Simulation summary

harmonic transition-state theory on RPBE//rev-vdW-DF2 run on CO* decomposition to C* and O* over carbon-covered Mo(110) (8.9 C adatoms per nm²), slab cell with a surface area of 1.12 nm² (remark: the layer has a lower arrangement that the search missed; the surface itself rearranges; the layer rearranges into a higher form than its reference, and a lower one may exist; may include a further rebuilding of the surface; any barrier to entering the layer is left out) finished: log10 of the reaction probability per collision from the gas (300 °C, if the layer doesn't block it) = 0.0
harmonic transition-state theory on r2SCAN+rVV10//rev-vdW-DF2 run on reaction Ru(tmm)(CO)3* → Ru(CO)3* + tmm* on Ru(0001) precovered with 3.8 NH per nm², 1.59 nm² cell, tmm: trimethylenemethane (remark: the same calculation in rev-vdW-DF2 missed its lab check on clean surfaces' barriers; the barrier may be too high, as the path starts above the reactants' lowest state; DFT didn't follow the whole path; may be too fast, as any rise to the separated fragments isn't counted) finished: log10 of the reaction probability per collision from the gas (300 °C, if the layer doesn't block it) = 0.0